Simulation summary

- Y2RuCo3 (R-3m, no. 166): PBEsol+SOC electronic DOS in a window of about ±0.2 eV centered on the Fermi energy 1.272 states/eV per atom, maximum atom-resolved spin moment 0.968 μ_B, largest single-atom μ_orb (magnitude) 0.080 μ_B
- LaYRu2Ge2Si4 (Amm2): PBEsol electronic DOS in a window of about ±0.2 eV centered on the Fermi energy 0.369 states/eV per atom
- NbMoSeTe3 (P3m1, no. 156), (0001) plane strained biaxially by -3%: optB86b-vdW electronic DOS in a window of about ±0.2 eV centered on the Fermi energy 0.696 states/eV per atom
- SrRu2GeP (I4mm, no. 107): WC electronic DOS in a window of about ±0.2 eV centered on the Fermi energy 0.463 states/eV per atom